Calculated properties

When orthorhombic Al3GaLiAs3Se2 (Imm2) is calculated with r2SCAN, the formation energy is -0.83 eV per atom.
We ran r2SCAN on PdRu2O4 (P2/m) and found that its formation energy is -0.72 eV per atom.
When cubic SrF2 (Fm-3m) is calculated with r2SCAN, the formation energy is -4.24 eV per atom. Experiment gives it a formation enthalpy of -1214.6 kJ/mol (298 K).
When monoclinic HfCuY2O6 (P2_1/c) is calculated with r2SCAN, the formation energy is -3.21 eV per atom.
When rhombohedral CrFe2O6 (R3m) is calculated with r2SCAN+U, the formation energy is -1.57 eV per atom.
We ran r2SCAN on orthorhombic AuCo2Ti6C6 (Cmme) and found that its formation energy is -0.71 eV per atom.
When orthorhombic Cu5P2 (Ibam) (nonmagnetic calculation) is calculated with r2SCAN+rVV10, the formation energy is -0.04 eV per atom.
We ran r2SCAN+U on hexagonal Cu3Y2O6 (P6/mmm) and found that its formation energy is -1.50 eV per atom.
We ran r2SCAN on orthorhombic Ir5SrGe3 (Pnma) and found that its formation energy is -0.40 eV per atom.
We ran r2SCAN on orthorhombic IrBaTe3 (Cmcm) and found that its formation energy is -0.81 eV per atom.
When ZrMoO5 (P212121) is calculated with r2SCAN+rVV10, the formation energy is -2.75 eV per atom.
We ran r2SCAN on monoclinic TiMg3O5 (C2) and found that its formation energy is -3.08 eV per atom.